Calculated properties

beta-Ga₂O₃ [C2/m, No. 12], C incorporated on the O sublattice adjacent to Fe incorporated on the Ga sublattice, charge +3, spin 2, on the Ga site with 6 O at a mean 2.00 Å and the O site with 3 Ga at a mean 1.87 Å, about Cs symmetry, nucleus: Ga with 3 O at 1.82 to 1.91 Å, 2.64 Å from the atom with the most spin, mean of 2 alike by r²SCAN on HSE06 geometries (remark: the isotropic part lacks core polarization; in a test radical the isotropic part was over 25% off the all-electron value) => isotropic hyperfine parameter a(⁶⁹Ga) 13.2 MHz, ⁶⁹Ga anisotropic hyperfine parameter b (A∥ = a + 2b) 1.82 MHz
GaN, Sn incorporated on the Ga sublattice adjacent to the Ga vacancy, charge 0, spin 1, about Cs symmetry, nucleus: Ga with 4 N at 1.93 to 1.95 Å, 1.93 Å from the atom with the most spin, mean of 2 alike by HSE06 hybrid DFT (remark: the isotropic part lacks core polarization) => isotropic hyperfine parameter a(⁶⁹Ga) -52.6 MHz, ⁶⁹Ga anisotropic hyperfine parameter b (A∥ = a + 2b) 0.53 MHz